compound	system	functional	remark	net s spin on the atom (in its PAW sphere) [electrons]
InGaZnO4 (amorphous, low density, 5.24 g/cm³)	H atom (neighbours In at 1.75 Å (which has 3 O); nearest O at 2.97 and 2.97 Å) at an O vacancy holding one H (charge 0; as H on metal; the missing O was bonded to 2 In and 2 Zn; nearest metals In at 2.1 Å, Zn at 2.4 Å, In at 2.4 Å, Zn at 2.6 Å and Ga at 4.1 Å)	LAK on r2SCAN geometries	a learned potential made the glass; this form is never the stable one in HSE06	0.003